| Compound | Symmetry | Method | Result |
|---|---|---|---|
| Cs2PdI2Cl4 | I4/mmm, #139 | r2SCAN+rVV10 | elastic constant (C11) 30.7 GPa; elastic constant (C12) 19.3 GPa; elastic constant (C13) 5.7 GPa; elastic constant (C33) 58.7 GPa; elastic constant (C44) 7.3 GPa; elastic constant (C66) 18.2 GPa |
| Y6Al2SiS14 | P3 | r²SCAN | elastic constant (C11) 124 GPa; elastic constant (C12) 38.7 GPa; elastic constant (C13) 55.0 GPa; elastic constant (C33) 73.2 GPa; elastic constant (C44) 40.7 GPa; elastic constant (C14) 4.1 GPa |
| Sc3CSb | Cmmm | r²SCAN | elastic constant (C44) 51.2 GPa; elastic constant (C55) 61.9 GPa; elastic constant (C66) 42.0 GPa |
| Ti2Pd2Cu3 | C2/m, #12 | r²SCAN | elastic constant (C11) 255 GPa; elastic constant (C12) 145 GPa; elastic constant (C13) 117 GPa; elastic constant (C22) 202 GPa; elastic constant (C23) 169 GPa; elastic constant (C33) 197 GPa |
| CoNi2Al3 | P4/mmm, #123 | r²SCAN | elastic constant (C11) 248 GPa; elastic constant (C12) 152 GPa; elastic constant (C13) 129 GPa; elastic constant (C33) 280 GPa; elastic constant (C44) 138 GPa; elastic constant (C66) 144 GPa |
| KHoW2O8 | C2/c, #15 | r²SCAN | elastic constant (C44) 63.1 GPa; elastic constant (C55) 60.1 GPa; elastic constant (C66) 35.2 GPa; elastic constant (C15) -4.2 GPa; elastic constant (C25) 10.9 GPa; elastic constant (C35) 22.0 GPa |
| Ba2CuMgMn2F14 | P-1, #2 | r2SCAN+U | elastic constant (C24) -0.5 GPa; elastic constant (C25) -2.6 GPa; elastic constant (C26) 7.9 GPa; elastic constant (C34) -6.0 GPa; elastic constant (C35) -2.9 GPa; elastic constant (C36) 7.9 GPa |
| CaTi4O8 | P-1, #2 | r2SCAN+U | elastic constant (C24) 4.8 GPa; elastic constant (C25) -3.3 GPa; elastic constant (C26) 24.3 GPa; elastic constant (C34) 2.2 GPa; elastic constant (C35) -3.5 GPa; elastic constant (C36) 3.3 GPa |